rhombohedral Ba₃In₄O₉ (space group R32, #155)
functional: r²SCAN
mean Bader atomic volume of barium: 24.2 Å3
mean Bader atomic volume of indium: 12.0 Å3
mean Bader atomic volume of oxygen: 14.0 Å3